{"compound": "hexagonal Zr3Cu3Al2", "space_group": "P-62m, hexagonal", "method": "DFT-r2SCAN", "permittivity at 633 nm (ε1)": 5.5, "permittivity at 633 nm (ε2)": 21}
{"compound": "trigonal Fe2Ni7", "space_group": "P-31m, trigonal", "method": "DFT-r2SCAN", "permittivity at 633 nm (ε1)": -11, "permittivity at 633 nm (ε2)": 24}
{"compound": "orthorhombic La3MgO", "space_group": "Cmmm, orthorhombic", "method": "r2SCAN+rVV10", "permittivity at 633 nm (ε1)": -9.4, "permittivity at 633 nm (ε2)": 16}
{"compound": "CaLaMgSn", "space_group": "F-43m", "method": "DFT-r2SCAN", "permittivity at 633 nm (ε1)": 5.2, "permittivity at 633 nm (ε2)": 18}
{"compound": "orthorhombic La4AsP2O", "space_group": "Cmcm, orthorhombic", "method": "r2SCAN+rVV10", "permittivity at 633 nm (ε1)": 9.5, "permittivity at 633 nm (ε2)": 5.5}
{"compound": "monoclinic In6Ga", "space_group": "C2/m, monoclinic", "method": "DFT-r2SCAN", "permittivity at 633 nm (ε1)": -36, "permittivity at 633 nm (ε2)": 21}
{"compound": "tetragonal CaCoRhB2", "space_group": "I-4m2, tetragonal", "method": "DFT-r2SCAN", "permittivity at 633 nm (ε1)": 0.51, "permittivity at 633 nm (ε2)": 13}
{"compound": "orthorhombic SrPdAl", "space_group": "Pbcm, orthorhombic", "method": "DFT-r2SCAN", "permittivity at 633 nm (ε1)": -5.6, "permittivity at 633 nm (ε2)": 18}
{"compound": "rhombohedral Ta2Cr3Si", "space_group": "R-3m, rhombohedral", "method": "DFT-r2SCAN", "permittivity at 633 nm (ε1)": 2.9, "permittivity at 633 nm (ε2)": 32}
{"compound": "Rh2CdGa", "space_group": "P4/mmm", "method": "DFT-r2SCAN", "permittivity at 633 nm (ε1)": -0.85, "permittivity at 633 nm (ε2)": 19}
{"compound": "tetragonal Ca2Ni4AlGe3", "space_group": "P-4m2, tetragonal", "method": "DFT-r2SCAN", "permittivity at 633 nm (ε1)": -5.9, "permittivity at 633 nm (ε2)": 12}
{"compound": "orthorhombic NbPdPt", "space_group": "Pmmm, orthorhombic", "method": "DFT-r2SCAN", "permittivity at 633 nm (ε1)": 5.4, "permittivity at 633 nm (ε2)": 23}